First-principles data

AsEt3 adsorbed on bare Cu(111), coverage 0.67 per nm², intact by r²SCAN+rVV10 -> shortest bond from adsorbate As to surface Cu 2.36 Å, largest change in As-C bond length on adsorption -0.015 Å